Simulation summary

compound, space group, system, method, remark, result
zinc-blende SiC, -, "Cu(Si) defect, 3C polytype, charge 0, spin 3/2, about Td symmetry, nucleus: C with 4 Si at 1.88 to 1.89 Å, 4.76 Å from the atom with the most spin, mean of 12 alike", DD-PBE0 on HSE06 geometries, -, A_iso(¹³C) 3.79 MHz; anisotropic ¹³C HFC A_aniso (A∥ = A_iso + 2A_aniso) 1.36 MHz; site spin magnetisation (Voronoi-cell integration) 0.035 electrons
the reaction Ir(CH2CHCHCH2)* + O* → Ir* + CH2CHCH(CH2)O* on Ir(100), -, -, r2SCAN+rVV10//rev-vdW-DF2, this method puts whole depositions too far uphill, energy of reaction with all species adsorbed separately 0.57 eV
a-InGaZnO (In:Ga:Zn = 2:3:1), -, "mean spectrum of 8 random O atoms, quenched structure 7, no defects, broadening of 1 eV, energy axis shifted so the ZnO peak matches experiment", r2SCAN with half a core hole, such values missed their lab check; a learned potential made the glass, "O K-edge onset energy (σ = 0.25 Mb) 532.06 eV; centroid energy of the O K-edge absorption spectrum between 528 and 548 eV 538.79 eV; E_peak (O K-edge XAS, peak 1 of 2) 534.4 eV; O K-edge absorption peak energy (2nd of 2 peaks) 537.2 eV"
"Al- and Cl-doped o-Hf0.5Zr0.5O2 (Pca2₁), Al on 6.25% of cation sites and Cl on 3.12% of anion sites", -, "unstressed, disorder represented by a single Hf15Zr15Al2O62Cl2 quasirandom cell", r2SCAN+rVV10, -, CN_eff(Al) 5.3; average bond length of Al 1.926 angstrom; CN_eff(Hf) 6.5; average bond length of Hf 2.125 angstrom; CN_eff(Zr) 6.4; average bond length of Zr 2.138 angstrom
bulk AlP (F-43m) in which 3.12% of the phosphorus sites are occupied by selenium (impurity density 7.6×10²⁰ cm⁻³), -, "periodically repeated neutral dopants, lattice constants fixed at the undoped r2SCAN values, no SOC", TASK on r2SCAN geometries, not checked against measurements, electron Fermi energy referenced to the conduction band edge 0.347 eV
"heavily nitrogen-doped InAs (F-43m, 1.1×10²¹ dopant atoms/cm³ on 6.25% of the arsenic sites)", -, "neutral dopant repeated periodically, cell clamped at the dopant-free r2SCAN+rVV10 lattice, SO coupling ignored", DFT (r2SCAN), not checked against measurements; the doped cell's gap is inverted; the doped cell is a semimetal, "shift of the valence band maximum on doping, referenced to the host atomic cores -0.061 eV; remaining spectral weight at the top of the valence band 91 %; fraction of the valence band edge state on nitrogen 2.8 %; ΔE_CBM (doped minus undoped, host cores aligned) -0.504 eV; remaining spectral weight at the bottom of the conduction band 84 %; N share of the CB edge 4.0 %"
gaseous TaCl4(dmp), -, name: tetrachloro(3-dimethylaminopropyl)tantalum, G0W0@ωB97X-D3(BJ)//ωB97X-D3(BJ), not checked against measurements, "vertical ionization energy from occupied level 19 (counted from the HOMO, degenerate levels as one) 19.5 eV; vertical ionization energy from occupied level 20 (counted from the HOMO, degenerate levels as one) 20.9 eV; vertical ionization energy from occupied level 21 (counted from the HOMO, degenerate levels as one) 22.5 eV; vertical ionization energy from occupied level 22 (counted from the HOMO, degenerate levels as one) 23.6 eV; vertical ionization energy from occupied level 23 (counted from the HOMO, degenerate levels as one) 24.2 eV; vertical ionization energy from occupied level 24 (counted from the HOMO, degenerate levels as one) 24.8 eV"
HfSiO4, I41/amd, "Mn on Hf's site, net spin 5 μB at charge +2 and 4 μB at charge +1", HISS, the spin is unsure; such values missed their lab check, vertical emission energy for radiative electron capture at charge state +2 5.56 eV; vertical photoionization energy for hole emission from charge state +2 2.65 eV
ZrSiO4 in non-crystalline form, -, "one Ar atom, at one cell's bottleneck, in a ring of 3 Zr, 3 Si and 6 O atoms, centred 0.77 Å from the nearest atom of the undisturbed glass, closest contact Ar to O 2.54 Å", transition-state theory on r2SCAN+rVV10, not checked against measurements; a learned potential made the glass; bonds of the glass change; uncertain by an order of magnitude or more; a real film may be far more permeable, "log10 permeability coefficient (mol m⁻¹ s⁻¹ Pa⁻¹) for that cell at 25 °C, dilute gas -80.6; log10 permeability coefficient (mol m⁻¹ s⁻¹ Pa⁻¹) for that cell at 200 °C, dilute gas -56.1; log10 permeability coefficient (mol m⁻¹ s⁻¹ Pa⁻¹) for that cell at 400 °C, dilute gas -43.7; log10 permeability coefficient (mol m⁻¹ s⁻¹ Pa⁻¹) for that cell at 900 °C, dilute gas -31.1"
reaction Co(acac)2* → Co(acac)* + acac* on Co/Si-terminated CoSi(100) precovered with 3.8 I per nm², -, "1.56 nm² cell, acac: acetylacetonate", harmonic transition-state theory on optB88-vdW//rev-vdW-DF2, "the same calculation in rev-vdW-DF2 missed its lab check on clean surfaces' barriers; a pose with a barely broken bond is lower; an adsorbed state may be short-lived; the surface itself rearranges; the search may have missed a lower arrangement of the layer; a lower path may have been missed; only an estimate, as no saddle converged; may be too fast, as any rise to the separated fragments isn't counted", lg(k_fwd/s⁻¹) at 200 °C 8.9; lg(k_fwd/s⁻¹) at 300 °C 9.6; lg(k_fwd/s⁻¹) at 400 °C 10.0
Zn4SeS3, "P-43m, No. 215", "Ta(Zn) defect, ordered alloy", DD-RSH-CAM, -, PL band width W(300 K) for electron capture by the +2 state 0.34 eV
Nb4N3, "I4/mmm, No. 139", Pt(i) defect, DFT (r2SCAN), -, net Bader charge of platinum -1.32 e; magnetic moment on the Pt atom 0 μ_B; relaxation volume 17.5 Å³; minimum Pt-Nb distance 2.40 angstrom; minimum Pt-N distance 3.09 angstrom